First-principles data

Formula	Space group	Case	Method	Remark	Result
CsCd₄As₃	P4/mmm	-	r2SCAN	-	theoretical smallest direct gap 0.616 eV
Nb₇Pt	P4/mmm	-	GFN1-xTB (tight binding)	-	bulk modulus 109 GPa
BaTiN₂	P4/nmm	-	GLLB-SC	doubtful	hole mass (harmonic mean over directions) 0.919 m_e
GaAlInBP₄	Pm	-	DD-r2SCANH	-	theoretical band gap 1.30 eV
PtAu4	I4/m	-	PBEsol	-	volume 16.6 Å³ per atom
Ge₃Si₂C	P3m1	+0.5% biaxial strain in the (10-10) plane	PBEsol	-	lowest optical phonon at the zone centre (negative if imaginary) 69.55 cm⁻¹
K2CdSnS4	C2	-0.8% uniaxial strain along [010]	PBEsol	-	theoretical smallest direct gap 1.877 eV
K3Zn2F7	I4/mmm	-	r2SCAN50	-	theoretical band gap 10.85 eV
Zn7Sn3	C2/m	-	PBEsol	-	mean distance from the Zn site to its 12 nearest neighbours 3.008 Å
Nb₂NiPt₃	C2	-	r2SCAN	-	bulk modulus 251 GPa
Zr₄CuZn	P4/mmm	on the lattice of Ti4CuZn	LDA	-	density of states within about 0.2 eV of the Fermi level 0.801 states/eV per atom
PbSnTe₂	R3m	+2.4% uniaxial strain along [1-100]	WC	-	theoretical smallest direct gap 1.000 eV
Ca₃VO₄	Cmmm	-	PBEsol+U	not the ground state	net magnetic moment 0.38 μB per atom
LiAgGa₂S₄	I4̄2m	-1.2% biaxial strain in the (001) plane	GW (G0W0 from r2SCAN)	-	theoretical band gap 2.99 eV
Ag₂ZrCl₆	R3̄	-	HSE06+D3(BJ)	-	elastic constant C13 14.93 GPa; elastic constant C33 35.71 GPa; elastic constant C44 7.19 GPa; Poisson's ratio (Hill average) 0.367; longitudinal speed of sound in a polycrystal 2.820 km/s; transverse speed of sound in a polycrystal 1.294 km/s
Ga2AlP2As	P-3m1	at 6 GPa	r2SCAN	-	density of states within about 0.2 eV of the Fermi level 0.372 states/eV per atom